DFT results

PBEsol ΔSCF on r2SCAN geometries gives interstitial H neighboring a Ga-on-Al substitution (H_i–Ga_Al) in aluminum nitride (charge +1, atom: Al with 4 N at 1.83 to 2.09 Å and 3 Al at 2.58 to 2.59 Å, 2.0 Å from the defect) (remark: such values missed their lab check, which had only other elements) an E_B(Al 2p) − E_B(Al 2p, perfect crystal) of 0.87 eV. HSE06 ΔSCF on r2SCAN geometries predicts that an In-on-Al substitution (In_Al) in α-alumina (charge 0, atom: Al with 6 O at 1.86 to 1.96 Å, 3.7 Å from the defect) (remark: such values missed their lab check, which had only other elements) has an E_B(Al 2p) − E_B(Al 2p, perfect crystal) of 0.06 eV. r2SCAN ΔSCF on HSE06 geometries gives an Al atom (bonded to 5 O at 1.83 to 1.96 Å; 1.6 Å from the defect's centre; 0.1 Å into the amorphous HfO2 from the interface) at an O vacancy (charge +2; 1.7 Å into the amorphous HfO2 from the interface) in a stack of amorphous HfO2 on amorphous Al2O3 (remark: atoms' shifts narrowly missed their lab check; one small model of the interface; includes a wider rearrangement of the stack; the frozen core made Al's shifts 12% off in test molecules; the band offset between the layers probably has the wrong sign) an Al 2p core-level shift with respect to the mean binding energy in the interior of a-Al2O3 without the defect of 0.85 eV. r2SCAN ΔSCF on HSE06 geometries gives an Al atom (bonded to 3 O at 1.77 to 2.01 Å; 1.6 Å from the defect's centre; 3.7 Å into the amorphous Al2O3 from the interface) at an O vacancy (charge 0; 5.1 Å into the amorphous Al2O3 from the interface) in a stack of amorphous Al2O3/amorphous InGaZnO4 heterostructure (remark: atoms' shifts narrowly missed their lab check; one small model of the interface; the frozen core made Al's shifts 12% off in test molecules) an Al 2p core-level shift with respect to the mean binding energy in the interior of a-Al2O3 without the defect of -0.87 eV.